compound; space group; case; theory; remark; mean lattice thermal conductivity at 300 K by the Boltzmann equation in HSE06 [W/(m K)]; lattice thermal conductivity in its worst direction at 300 K by the Boltzmann equation in HSE06 [W/(m K)]; ratio of the best direction's lattice thermal conductivity to the worst's at 300 K by the Boltzmann equation in HSE06
BaSrGe; Pnma; temperature: 300; Boltzmann equation in the hybrid HSE06; k-mesh untested; 0.94; 0.81; 1.29